According to r2SCAN+rVV10, the Ti2CoIn (100) surface [C2/m] (thickness t = 12.3 Å) has a density of states within about 0.2 eV of the Fermi level of 0.820 states/eV per atom. According to LDA, the MoNiCu2 (110) surface [P4mm] (thickness t = 3.7 Å) has a density of states within about 0.2 eV of the Fermi level of 0.677 states/eV per atom. According to r2SCAN, the Ru2Rh (10-10) surface [P-3m1] (thickness t = 9.3 Å) has a density of states within about 0.2 eV of the Fermi level of 1.349 states/eV per atom. According to HSE06, a (101) film of MgZr2Au3 (about 12 Å thick ({301} on the underlying tetragonal axes), with Ag for the outermost Au) has a density of states within about 0.2 eV of the Fermi level of 0.592 states/eV per atom. At the HSE06 level, the AuCu2 (001) surface [I41/amd] (thickness t = 17.2 Å) (remark: doubtful) shows a density of states within about 0.2 eV of the Fermi level of 0.292 states/eV per atom. At the vdW-DF3-opt1 level, the KRh2P2 (101) surface [I4/mmm] (thickness t = 7.4 Å) shows a density of states within about 0.2 eV of the Fermi level of 0.705 states/eV per atom. According to PBEsol, the (10-11) surface of Co2Al3 [R-3m] (7.1 Å film) has a density of states within about 0.2 eV of the Fermi level of 0.935 states/eV per atom, a spin polarisation near the Fermi level of -28.96 % and a largest spin moment on one atom of 1.088 μB. At the PBEsol level, the Y2ZrAs3 (001) surface [I4/mmm] (thickness t = 16.8 Å) shows a density of states within about 0.2 eV of the Fermi level of 0.350 states/eV per atom. At the LDA level, the IrAg2Zn8 (010) surface [Immm] (thickness t = 10.1 Å) (remark: doubtful) shows a density of states within about 0.2 eV of the Fermi level of 0.310 states/eV per atom. At the rVV10 level, a 2D sheet of RuTlOCl4 [C2/m] (2L) shows a density of states within about 0.2 eV of the Fermi level of 0.472 states/eV per atom. According to r2SCAN, the Hf3Pd5 (110) surface [P4/mmm] (thickness t = 7.2 Å) (remark: doubtful) has a density of states within about 0.2 eV of the Fermi level of 0.527 states/eV per atom. At the r2SCAN level, the LaPtPdGa2 (100) surface [P4/nmm] (thickness t = 8.6 Å) shows a density of states within about 0.2 eV of the Fermi level of 0.639 states/eV per atom. According to r2SCAN, the Sc3FeC4 (010) surface [Immm] (thickness t = 10.8 Å) (remark: doubtful) has a density of states within about 0.2 eV of the Fermi level of 0.462 states/eV per atom and a spin polarisation near the Fermi level of -7.53 %. According to r2SCAN, the AuBi2Sb (10-10) surface [R-3m] (thickness t = 7.4 Å) has a density of states within about 0.2 eV of the Fermi level of 0.261 states/eV per atom. According to r2SCAN-L, a film, in (110) orientation, of Ni3InAl2 (approximately 8 Å thick, indexed in the unit cell of the ordered structure) has a density of states within about 0.2 eV of the Fermi level of 0.485 states/eV per atom. At the HISS level, a film, in (100) orientation, of MnAl3 (~9 Å thick, outermost Al replaced by Ga) shows a density of states within about 0.2 eV of the Fermi level of 0.271 states/eV per atom, a spin polarisation near the Fermi level of 13.41 % and a largest spin moment on one atom of 3.989 μB.